compound; system; functional; remark; result
calcium- and germanium-codoped wurtzite AlN, with 12.5% and 12.5% of cation sites occupied, respectively; stress-free, one Al36Ca6Ge6N48 SQS, homogeneous ferroelectric reversal along the path through the layered-hexagonal nonpolar reference; r2SCAN+rVV10; not checked against measurements; "ΔEsw (switching barrier) 270.9 meV per formula unit; relative energy of the reversed state (initial state = 0, dopants not redistributed) -7.8 meV per formula unit; ferroelectric polarization Ps along c, half of the total reversal 2P_s 128.3 μC/cm²"
Hf0.5Zr0.5O2:Gd (Pca2₁, 6.25% cation-site substitution, 1.56% of O sites vacant for charge balance); +2% biaxially strained (111) film, disorder represented by a single Hf15Zr15Gd2O63 SQS, concerted polarization flip along the tetragonal pathway; HSE06 on r2SCAN+rVV10 geometries; "not checked against measurements; the tetragonal structure is distorted"; ΔEsw (switching barrier) 35.3 meV per formula unit
polar orthorhombic (Pca21) ZrO2 with Cr on 6.25% of the cation sites and compensating vacancies on 1.56% of the O sites; stress-free, one quasi-random Zr30Cr2O63 cell, uniform polarization reversal with the polar and spacer layers swapping roles; HSE06 on r2SCAN+rVV10 geometries; not checked against measurements; ΔEsw (switching barrier) 33.1 meV per formula unit
polar orthorhombic (Pca21) ZrO2 with Mg on 3.12% of the cation sites and compensating vacancies on 1.56% of the O sites; (001) film at +2% biaxial strain, one quasi-random Zr31MgO63 cell, lowest unconstrained path found for polarization reversal in 32 formula units; HSE06 on r2SCAN+rVV10 geometries; "not checked against measurements; the path passes a structure below both polar states; its saddle is one of uniform reversal"; ΔEsw (switching barrier) 9.3 meV per formula unit
polar orthorhombic (Pca21) HfO2 with Sr on 3.12% of the cation sites and compensating vacancies on 1.56% of the O sites; (111) film at +3% biaxial strain, one quasi-random Hf31SrO63 cell, uniform polarization reversal with oxygen crossing the cation planes, through Pbcm; r2SCAN+rVV10; not checked against measurements; "ΔEsw (switching barrier) 173.1 meV per formula unit; relative energy of the reversed state (initial state = 0, dopants not redistributed) -2.4 meV per formula unit; ferroelectric polarization Ps along c, half of the total reversal 2P_s 74.0 μC/cm²; out-of-plane spontaneous polarisation 41.6 μC/cm²"
ZrO2:Lu (Pca2₁, 6.25% cation-site substitution, 1.56% of O sites vacant for charge balance); cell relaxed to zero stress, single Zr30Lu2O63 SQS, all units switched together through Pbcm, oxygen penetrating the cation planes; r2SCAN+rVV10; not checked against measurements; "ΔEsw (switching barrier) 136.0 meV per formula unit; relative energy of the reversed state (initial state = 0, dopants not redistributed) 1.9 meV per formula unit; ferroelectric polarization Ps along c, half of the total reversal 2P_s 66.4 μC/cm²"
wurtzite GaN with Y on 16.7% of the cation sites; (0001) film at +3% biaxial strain, one quasi-random Ga40Y8N48 cell, lowest unconstrained path found for polarization reversal in 48 formula units; HSE06 on r2SCAN+rVV10 geometries; not checked against measurements; ΔEsw (switching barrier) 71.5 meV per formula unit
polar orthorhombic HfO2 (space group Pca2_1) with 6.25% of the cations replaced by Gd and 6.25% by Nb; fully relaxed, one Hf28Gd2Nb2O64 SQS, lowest unconstrained polarization switching pathway found for 32 f.u.; HSE06 on r2SCAN+rVV10 geometries; "not checked against measurements; its saddle is one of uniform reversal"; ΔEsw (switching barrier) 48.0 meV per formula unit
Y,Ce-codoped polar orthorhombic (Pca2_1) ZrO2 with Y on 12.5% and Ce on 6.25% of the cation sites and compensating vacancies on 3.12% of the O sites; zero stress, single Zr26Y4Ce2O62 SQS, homogeneous polarization switching via the tetragonal phase; DFT-r2SCAN; "not checked against measurements; the polar phase is strongly distorted; includes an atom's hop to another site"; "ΔEsw (switching barrier) 11.1 meV per formula unit; relative energy of the reversed state (initial state = 0, dopants not redistributed) 4.9 meV per formula unit; ferroelectric polarization Ps along c, half of the total reversal 2P_s 29.2 μC/cm²"
ZrO2:Y (Pca2₁, 6.25% cation-site substitution, 1.56% of O sites vacant for charge balance); film orientation (001), +2% biaxial strain, single quasi-random Zr30Y2O63 supercell, lowest unconstrained path located for switching 32 formula units; r2SCAN+rVV10; "not checked against measurements; the path passes a structure below both polar states"; ΔEsw (switching barrier) 10.9 meV per formula unit
HfO2:Al (Pca2₁, 6.25% cation-site substitution, 1.56% of O sites vacant for charge balance); uniform switching with polar-spacer interchange, (111) film, ε_biax = -1%, one quasirandom Hf30Al2O63 cell; r2SCAN+rVV10; "not checked against measurements; another path to the same state is lower"; ΔEsw (switching barrier) 55.1 meV per formula unit
ZrO2:Sc (Pca2₁, 6.25% cation-site substitution, 1.56% of O sites vacant for charge balance); +3% biaxially strained (111) film, disorder represented by a single Zr30Sc2O63 SQS, concerted polarization flip along the tetragonal pathway; r2SCAN+rVV10; "not checked against measurements; the polar phase is strongly distorted; probably an upper bound; the tetragonal structure is distorted"; ΔEsw (switching barrier) 17.3 meV per formula unit
wurtzite AlN with Lu on 16.7% of the cation sites; stress-free, one quasi-random Al40Lu8N48 cell, lowest unconstrained path found for polarization reversal in 48 formula units; DFT (LDA); not checked against measurements; ΔEsw (switching barrier) 76.9 meV per formula unit
polar orthorhombic (Pca21) Hf0.5Zr0.5O2 with Ce on 12.5% of the cation sites; stress-free, one quasi-random Hf14Zr14Ce4O64 cell, uniform polarization reversal through the tetragonal structure; DFT-r2SCAN; not checked against measurements; "ΔEsw (switching barrier) 46.8 meV per formula unit; relative energy of the reversed state (initial state = 0, dopants not redistributed) 3.4 meV per formula unit; ferroelectric polarization Ps along c, half of the total reversal 2P_s 46.4 μC/cm²"
wurtzite Al0.67Sc0.33N with Be on 8.33% of the cation sites and O on 8.33% of the anion sites; stress-free, one Al28Sc16Be4N44O4 SQS, homogeneous ferroelectric reversal along the path through the layered-hexagonal nonpolar reference; DFT-r2SCAN; not checked against measurements; "ΔEsw (switching barrier) 101.1 meV per formula unit; relative energy of the reversed state (initial state = 0, dopants not redistributed) 5.9 meV per formula unit; ferroelectric polarization Ps along c, half of the total reversal 2P_s 104.4 μC/cm²"
polar orthorhombic ZrO2 (space group Pca2_1) with 12.5% of the cations replaced by Y and 6.25% by Mo; cell relaxed to zero stress, single Zr26Y4Mo2O64 SQS, all units switched together through Pbcm, oxygen penetrating the cation planes; DFT-r2SCAN; not checked against measurements; "ΔEsw (switching barrier) 162.9 meV per formula unit; relative energy of the reversed state (initial state = 0, dopants not redistributed) 3.3 meV per formula unit; ferroelectric polarization Ps along c, half of the total reversal 2P_s 73.5 μC/cm²"